Simulation summary

Q: What does r2SCAN meta-GGA give for a Na substitutional on B in cubic BAs (q = -2, off-site relaxation to a geometry resembling Na_i + neighboring vacancy)?
A: The distance r(Na–As) to the 7th nearest As (counting atoms neighbouring Na or its site before relaxation) is 3.49 Å and the radial force constant for the 7th shortest Na–As contact (counting As atoms neighbouring Na or its unrelaxed site) is 0.1 eV/Å².